formula; system; functional; remark; result
the reaction cyclo[C(CH2CH3)(SiI)CHCHCHCH]* → cyclo[C(CH2CH3)(Si)CHCHCHCH]* + I* on Si-terminated CoSi2(111); -; r2SCAN+rVV10//rev-vdW-DF2; "the same calculation in rev-vdW-DF2 missed its lab check; the saddle has no imaginary mode on a rigid slab; an earlier saddle may be higher"; activation barrier from the adsorbed reactant 0.43 eV
reaction Ru(C2H5)Cp(CO)2* → RuCp(CO)2* + C2H5* on Ru(0001) precovered with 7.5 NH per nm²; simulation cell of 1.59 nm² in the surface plane; optB88-vdW//rev-vdW-DF2; the same calculation in rev-vdW-DF2 missed its lab check on clean surfaces' barriers; "activation barrier from the adsorbed reactant 0.94 eV; energy of the transition state relative to the gas-phase reactant -0.81 eV; energy of the transition state less that on the clean surface, both relative to the gas 1.35 eV"
F atom transfer from adsorbed SiF₂ to the Si-terminated TaSi₂(10-12) surface, leaving SiF*; -; optB88-vdW//rev-vdW-DF2; "the same calculation in rev-vdW-DF2 missed its lab check; the surface itself rearranges"; "activation barrier from the adsorbed reactant 0.48 eV; energy of the transition state relative to the gas-phase reactant -1.22 eV"
the reaction Mo((CH3)3CN)2(N(CH3)2)2* → Mo(CH3C(CH2)(CH3)N)((CH3)3CN)(N(CH3)2)2* + H* on Mo/N-terminated β-Mo2N(001); -; optB88-vdW//rev-vdW-DF2; "the same calculation in rev-vdW-DF2 missed its lab check; the program warned about an electronic state"; "activation barrier from the adsorbed reactant 0.82 eV; energy of the transition state relative to the gas-phase reactant -4.77 eV"
reaction Al(C2H5)(EtCp)* → Al(EtCp)* + C2H5* on Al/Ni-terminated NiAl(110); -; optB88-vdW//rev-vdW-DF2; the same calculation in rev-vdW-DF2 missed its lab check; activation barrier from the adsorbed reactant 0.27 eV
I atom transfer from adsorbed SiFI₃ to the Si-terminated NiSi₂(111) surface, leaving SiFI₂*; -; optB88-vdW//rev-vdW-DF2; "the same calculation in rev-vdW-DF2 missed its lab check; the saddle is mainly another motion than the bond's breaking"; "activation barrier from the adsorbed reactant 0.23 eV; energy of the transition state relative to the gas-phase reactant -0.58 eV"
the reaction CH2CHCH* → CH2CHC* + H* on Co/Si-terminated CoSi(100); -; r2SCAN+rVV10//rev-vdW-DF2; "the same calculation in rev-vdW-DF2 missed its lab check; the slab's lower magnetic state isn't used"; activation barrier from the adsorbed reactant 0.98 eV
surface reaction SiCl₂SiCl₃(a) → SiCl₃(a) + SiCl₂(a) on (Sc,Si)-terminated ScSi(010) in the c < a < b axis convention; -; RPBE//rev-vdW-DF2; "a bond is so stretched that an adsorbate may be little more than its pieces; only an estimate, as no saddle converged; further bonds break past the saddle"; activation barrier from the adsorbed reactant 0.00 eV
MoOF₃(a) → MoF₃(a) + O(a) on the Mo(110) facet; -; RPBE//rev-vdW-DF2; "the saddle has no imaginary mode on a rigid slab; an earlier saddle may be higher"; activation barrier from the adsorbed reactant 0.45 eV
the reaction SiH2OC(CH3)(CHC(CH3)(O))* → SiHOC(CH3)(CHC(CH3)(O))* + H* on Ni/Si-terminated NiSi(010) (axes b < a < c); -; r2SCAN+rVV10//rev-vdW-DF2; the same calculation in rev-vdW-DF2 missed its lab check; activation barrier from the adsorbed reactant 0.12 eV
the reaction CH2OH* → CHOH* + H* on Al/Rh-terminated RhAl(110); -; rev-vdW-DF2; this method missed its lab check; activation barrier from the adsorbed reactant 0.65 eV
I atom transfer from adsorbed SiHI₂ to the Si-terminated Mo₃Si(110) surface, leaving SiHI*; -; RPBE//rev-vdW-DF2; -; activation barrier from the adsorbed reactant 0.23 eV